(RPA+rSE)@PBEsol//r2SCAN+rVV10 run on fluorine-modified amorphous Al2O3 (bare starting surface, 0.9 substitutions/nm², each replacing one O with 2 F), reaction O(surface) + 2 HF(g) → 2 F(surface) + H2O(g), 1.11 nm² cell (remark: not checked against measurements; a rebuilt layer, which a real surface needn't reach; one patch of a glass that a learned potential made; the slab may be too thin) finished: average ΔE of reaction over the coverage range from zero to the present coverage = -3.15 eV
r2SCAN+rVV10 run on initially bare (10-10) surface of wurtzite ZnO, with 6.0 nm⁻² O each replaced by 2 Br, reaction O(surface) + Br2(g) → 2 Br(surface) + 1/2 O2(g), 1.34 nm² cell (remark: not checked against measurements) finished: average ΔE of reaction over the coverage range from zero to the present coverage = -0.84 eV
rev-vdW-DF2//r2SCAN+rVV10 run on reconstructed fluorinated rutile TiO2(110) surface bearing both bridging and terminal F, with 3.5 HF adsorbed per nm², reaction HF(g) → HF(surface, split or whole), 1.15 nm² cell (remark: not checked against measurements; a rebuilt layer, which a real surface needn't reach; sensitive to the slab's thickness) finished: average ΔE of reaction over the coverage range from zero to the present coverage = -0.83 eV, coverage-averaged reaction energy, 1.7 nm⁻² → this coverage = -0.82 eV
r2SCAN+rVV10 run on rearranged form of bare monoclinic HfO2(001), after replacing 0.9 O per nm² by S, reaction O(surface) + 1/2 S2(g) → S(surface) + 1/2 O2(g), 1.05 nm² cell (remark: not checked against measurements) finished: average ΔE of reaction over the coverage range from zero to the present coverage = 1.30 eV
rev-vdW-DF2//r2SCAN+rVV10 run on TiN(111), with a full layer of O in the places of the next N, after adsorbing 3.2 Cl per nm², reaction HCl(g) → Cl(surface) + 1/2 H2(g), 0.93 nm² cell (remark: not checked against measurements; a rebuilt layer, which a real surface needn't reach) finished: average ΔE of reaction over the coverage range from zero to the present coverage = -1.06 eV
rev-vdW-DF2//r2SCAN+rVV10 run on Cu(110) surface carrying 5.6 adsorbed iodine atoms per nm², with no termination before adsorption, reaction 1/2 I2(g) → I(surface), 0.72 nm² cell (remark: r2SCAN+rVV10 missed its lab check) finished: average ΔE of reaction over the coverage range from zero to the present coverage = -1.92 eV, coverage-averaged reaction energy, 2.8 nm⁻² → this coverage = -1.88 eV
rev-vdW-DF2//r2SCAN+rVV10 run on pristine monoclinic ZrO2(-111) slab after adding 0.8 HBr per nm² as adsorbate, reaction HBr(g) → HBr(surface, split or whole), 1.33 nm² cell (remark: not checked against measurements) finished: average ΔE of reaction over the coverage range from zero to the present coverage = -1.95 eV
HSE06//r2SCAN+rVV10 run on Si(111), with one H on each top Si atom, after replacing 5.2 H per nm² by Cl, reaction H(surface) + 1/2 Cl2(g) → Cl(surface) + 1/2 H2(g), 1.15 nm² cell (remark: r2SCAN+rVV10 missed its lab check on metals) finished: average ΔE of reaction over the coverage range from zero to the present coverage = -1.59 eV
RPBE//r2SCAN+rVV10 run on Si0.5Ge0.5(100)-(2×1), with one H on each dimer atom, after replacing 1.6 H per nm² by Cl, reaction H(surface) + 1/2 Cl2(g) → Cl(surface) + 1/2 H2(g), 1.23 nm² cell (remark: r2SCAN+rVV10 missed its lab check on metals; one random arrangement of the alloy) finished: average ΔE of reaction over the coverage range from zero to the present coverage = -1.57 eV
r2SCAN+rVV10 run on NH2/NH3-terminated GaN(0001) (3:1, one ligand on every top Ga) after NH2-to-F exchange at 2.9 sites/nm², reaction NH2(surface) + 1/2 F2(g) → F(surface) + 1/2 N2(g) + H2(g), 1.05 nm² cell (remark: not checked against measurements; the polar slab has an unscreened field) finished: average ΔE of reaction over the coverage range from zero to the present coverage = -2.96 eV
HSE06//r2SCAN+rVV10 run on In2O3(111) (bixbyite phase, fluorinated, 3.4 μ-F/nm²) + 1.1 adsorbed HF/nm², reaction HF(g) → HF(surface, split or whole), 1.78 nm² cell (remark: not checked against measurements; a rebuilt layer, which a real surface needn't reach) finished: average ΔE of reaction over the coverage range from zero to the present coverage = -1.00 eV, coverage-averaged reaction energy, 0.6 nm⁻² → this coverage = -1.00 eV
RPBE//r2SCAN+rVV10 run on initially bare Al(110), after adsorbing 2.2 I per nm², reaction 1/2 I2(g) → I(surface), 0.90 nm² cell (remark: r2SCAN+rVV10 missed its lab check) finished: average ΔE of reaction over the coverage range from zero to the present coverage = -1.30 eV, coverage-averaged reaction energy, 1.1 nm⁻² → this coverage = -1.31 eV
rev-vdW-DF2//r2SCAN+rVV10 run on reconstructed, initially clean β-Si3N4(0001) slab with 3 F substituted for each of 0.7 N atoms per nm², reaction N(surface) + 3/2 F2(g) → 3 F(surface) + 1/2 N2(g), 1.50 nm² cell (remark: not checked against measurements; a rebuilt layer, which a real surface needn't reach; its edge-sharing tetrahedra may be unusually reactive) finished: average ΔE of reaction over the coverage range from zero to the present coverage = -14.71 eV
HSE06//r2SCAN+rVV10 run on hydroxylated rutile SnO2(110), with 4.7 terminal OH and 4.7 bridging OH per nm², after replacing 9.3 OH per nm² by Cl, reaction OH(surface) + HCl(g) → Cl(surface) + H2O(g), 1.29 nm² cell (remark: not checked against measurements; sensitive to the slab's thickness) finished: average ΔE of reaction over the coverage range from zero to the present coverage = 0.04 eV, coverage-averaged reaction energy, 7.0 nm⁻² → this coverage = 0.52 eV
rev-vdW-DF2//r2SCAN+rVV10 run on initially unpassivated GaAs(110) with chlorine adsorbed to an areal density of 11.8 atoms/nm², reaction 1/2 Cl2(g) → Cl(surface), 1.35 nm² cell (remark: r2SCAN+rVV10 missed its lab check on metals; a rebuilt layer, which a real surface needn't reach) finished: average ΔE of reaction over the coverage range from zero to the present coverage = -1.51 eV, coverage-averaged reaction energy, 8.9 nm⁻² → this coverage = -1.11 eV
rev-vdW-DF2//r2SCAN+rVV10 run on initially unpassivated RuAl(110) with fluorine adsorbed to an areal density of 8.0 atoms/nm², reaction HF(g) → F(surface) + 1/2 H2(g), 1.00 nm² cell (remark: r2SCAN+rVV10 missed its lab check; a rebuilt layer, which a real surface needn't reach; r2SCAN+rVV10's magnetism here may be an artefact) finished: average ΔE of reaction over the coverage range from zero to the present coverage = -1.37 eV
RPBE//r2SCAN+rVV10 run on structurally rearranged fluorine-bearing amorphous SiO2 with 2.8 oxygen atoms per square nanometer each replaced by 2 F, reaction O(surface) + 2 HF(g) → 2 F(surface) + H2O(g), 1.45 nm² cell (remark: not checked against measurements; one patch of a glass that a learned potential made) finished: average ΔE of reaction over the coverage range from zero to the present coverage = -0.89 eV, coverage-averaged reaction energy, 2.1 nm⁻² → this coverage = -0.52 eV
rev-vdW-DF2//r2SCAN+rVV10 run on clean C(100)-(2×1) surface of diamond, with symmetric dimers, after uptake of 4.0 O atoms/nm², reaction 1/2 O2(g) → O(surface), 1.01 nm² cell (remark: r2SCAN+rVV10 missed its lab check on metals; a rebuilt layer, which a real surface needn't reach; its electronic state is in doubt; r2SCAN+rVV10's magnetism here may be an artefact) finished: average ΔE of reaction over the coverage range from zero to the present coverage = -2.86 eV, coverage-averaged reaction energy, 1.0 nm⁻² → this coverage = -3.08 eV
rev-vdW-DF2//r2SCAN+rVV10 run on rearranged form of bare β-Ga2O3(010), after replacing 2.9 O per nm² by S, reaction O(surface) + H2S(g) → S(surface) + H2O(g), 1.37 nm² cell (remark: not checked against measurements) finished: average ΔE of reaction over the coverage range from zero to the present coverage = -1.20 eV, coverage-averaged reaction energy, 0.7 nm⁻² → this coverage = -1.17 eV
rev-vdW-DF2//r2SCAN+rVV10 run on initially bare CoSi2(111), ending in a Si-Co-Si trilayer, after adsorbing 12.8 H per nm², reaction H(g) → H(surface), 1.10 nm² cell (remark: not checked against measurements) finished: average ΔE of reaction over the coverage range from zero to the present coverage = -2.74 eV
r2SCAN+rVV10 run on Ru(0001) surface carrying 4.0 adsorbed oxygen atoms per nm², with no termination before adsorption, reaction H2O(g) → O(surface) + H2(g), 0.76 nm² cell (remark: this method missed its lab check) finished: average ΔE of reaction over the coverage range from zero to the present coverage = -0.80 eV
r2SCAN+rVV10 run on Ir(111) surface carrying 11.8 adsorbed iodine atoms per nm², with no termination before adsorption, reaction HI(g) → I(surface) + 1/2 H2(g), 0.76 nm² cell (remark: this method missed its lab check; a rebuilt layer, which a real surface needn't reach) finished: average ΔE of reaction over the coverage range from zero to the present coverage = -1.03 eV
RPBE//r2SCAN+rVV10 run on rearranged form of bare C54-TiSi2(001), after adsorbing 15.3 Cl per nm², reaction 1/2 Cl2(g) → Cl(surface), 1.57 nm² cell (remark: not checked against measurements; a rebuilt layer, which a real surface needn't reach) finished: average ΔE of reaction over the coverage range from zero to the present coverage = -1.61 eV, coverage-averaged reaction energy, 11.5 nm⁻² → this coverage = -1.27 eV
r2SCAN+rVV10 run on Pd(110) surface carrying 7.0 adsorbed chlorine atoms per nm², with no termination before adsorption, reaction Cl(g) → Cl(surface), 0.86 nm² cell (remark: this method missed its lab check; its electronic state is in doubt; r2SCAN+rVV10's magnetism here may be an artefact) finished: average ΔE of reaction over the coverage range from zero to the present coverage = -3.31 eV
RPBE//r2SCAN+rVV10 run on AlN(10-10), starting from the clean surface, with 2.2 N per nm² each exchanged for 3 Br, reaction N(surface) + 3/2 Br2(g) → 3 Br(surface) + 1/2 N2(g), 0.93 nm² cell (remark: not checked against measurements) finished: average ΔE of reaction over the coverage range from zero to the present coverage = -4.19 eV
HSE06//r2SCAN+rVV10 run on initially bare bixbyite Y2O3(111) surface at an adsorbed HF coverage of 9.3 nm⁻², reaction HF(g) → HF(surface, split or whole), 1.94 nm² cell (remark: not checked against measurements; a rebuilt layer, which a real surface needn't reach) finished: average ΔE of reaction over the coverage range from zero to the present coverage = -1.82 eV, coverage-averaged reaction energy, 6.2 nm⁻² → this coverage = -1.25 eV
RPBE//r2SCAN+rVV10 run on Pt(111) surface carrying 11.2 adsorbed oxygen atoms per nm², with no termination before adsorption, reaction O(g) → O(surface), 0.80 nm² cell (remark: r2SCAN+rVV10 missed its lab check; a rebuilt layer, which a real surface needn't reach; r2SCAN+rVV10's magnetism here may be an artefact) finished: average ΔE of reaction over the coverage range from zero to the present coverage = -3.37 eV
HSE06//r2SCAN+rVV10 run on HF-adsorbed hydroxylated hexagonal La2O3(0001) (3.3 HF nm⁻², rearranged OH termination), reaction HF(g) → HF(surface, split or whole), 1.20 nm² cell (remark: not checked against measurements; a rebuilt layer, which a real surface needn't reach) finished: average ΔE of reaction over the coverage range from zero to the present coverage = -1.85 eV, coverage-averaged reaction energy, 1.7 nm⁻² → this coverage = -1.95 eV
r2SCAN+rVV10 run on (2×1) O/Mo(110) surface (1/2 ML O in 3-fold hollows) with an additional 14.3 adsorbed F per nm², reaction 1/2 F2(g) → F(surface), 1.12 nm² cell (remark: this method missed its lab check; a rebuilt layer, which a real surface needn't reach) finished: average ΔE of reaction over the coverage range from zero to the present coverage = -3.58 eV, coverage-averaged reaction energy, 10.7 nm⁻² → this coverage = -3.17 eV
RPBE//r2SCAN+rVV10 run on 1L MoS2, adsorbed fluorine at an areal density of 5.7 atoms/nm², reaction 1/2 F2(g) → F(surface), 1.40 nm² cell (remark: not checked against measurements; a rebuilt layer, which a real surface needn't reach; its electronic state is in doubt) finished: average ΔE of reaction over the coverage range from zero to the present coverage = -1.66 eV, coverage-averaged reaction energy, 2.9 nm⁻² → this coverage = -2.15 eV
rev-vdW-DF2//r2SCAN+rVV10 run on Ag(111) surface carrying 1.2 adsorbed iodine atoms per nm², with no termination before adsorption, reaction 1/2 I2(g) → I(surface), 0.86 nm² cell (remark: r2SCAN+rVV10 missed its lab check) finished: average ΔE of reaction over the coverage range from zero to the present coverage = -1.49 eV